Simulation summary

Task: estimate the r2SCAN+rVV10 result for Sr₂ScO₃Cl [P-42₁m].
Answer: crystallographic density Dx 4.34 g cm⁻³, energy above the lowest-energy combination of other phases -27 meV atom⁻¹ and atomization energy per atom 5.96 eV/atom

Task: estimate the DFT-r2SCAN result for LaCrCoSi2 [P4/nmm].
Answer: crystallographic density Dx 5.85 g cm⁻³, energy above the lowest-energy combination of other phases 16 meV atom⁻¹, atomization energy per atom 4.87 eV/atom and total DOS at the Fermi energy 0.50 per eV per atom

Q: What does r2SCAN+rVV10 give for LaAg3SnO5 [P2]?
A: The crystallographic density Dx is 7.17 g cm⁻³, the energy above the lowest-energy combination of other phases is 106 meV atom⁻¹, the atomization energy per atom is 4.70 eV/atom and the total DOS at the Fermi energy is 0.03 per eV per atom.

Task: estimate the r2SCAN+U result for Cr₄NbW₂O₁₄ [P4₂nm].
Answer: crystallographic density Dx 6.64 g cm⁻³ and energy above the lowest-energy combination of other phases 5 meV atom⁻¹

Q: What does r2SCAN+U give for SrTi3O4 [Cmcm]?
A: The crystallographic density Dx is 4.94 g cm⁻³, the energy above the lowest-energy combination of other phases is 104 meV atom⁻¹ and the total DOS at the Fermi energy is 0.15 per eV per atom.

Task: estimate the r2SCAN+rVV10 result for Sc₃MgPtP₅ [R-3m].
Answer: crystallographic density Dx 4.65 g cm⁻³, atomization energy per atom 5.08 eV/atom and total DOS at the Fermi energy 0.179 per eV per atom

Task: estimate the r2SCAN+rVV10 result for NiAs2S4 [Pnma].
Answer: crystallographic density Dx 4.16 g cm⁻³, energy above the lowest-energy combination of other phases 37 meV atom⁻¹ and atomization energy per atom 3.59 eV/atom

Q: What does DFT-r2SCAN give for Ba3FeTiN4 [P-42m]?
A: The crystallographic density Dx is 4.67 g cm⁻³, the energy above the lowest-energy combination of other phases is 287 meV atom⁻¹, the atomization energy per atom is 4.62 eV/atom and the total DOS at the Fermi energy is 0.14 per eV per atom.

Task: estimate the DFT-r2SCAN result for CH [P-3m1].
Answer: crystallographic density Dx 1.59 g cm⁻³, energy above the lowest-energy combination of other phases 49 meV atom⁻¹ and atomization energy per atom 5.09 eV/atom

Q: What does DFT-r2SCAN give for Ti₃MnFe₄Co₄AlSi₃ [P4/mmm]?
A: The crystallographic density Dx is 7.00 g cm⁻³, the energy above the lowest-energy combination of other phases is 3 meV atom⁻¹, the atomization energy per atom is 5.06 eV/atom and the total DOS at the Fermi energy is 0.21 per eV per atom.

Q: What does r2SCAN+rVV10 give for HgAuTe₂ [P2₁/c]?
A: The crystallographic density Dx is 9.93 g cm⁻³, the energy above the lowest-energy combination of other phases is 39 meV atom⁻¹, the atomization energy per atom is 2.47 eV/atom and the total DOS at the Fermi energy is 0.34 per eV per atom.

Task: estimate the DFT-r2SCAN result for Cu₂SiO₃ [P1].
Answer: crystallographic density Dx 4.48 g cm⁻³, energy above the lowest-energy combination of other phases 43 meV atom⁻¹ and atomization energy per atom 5.22 eV/atom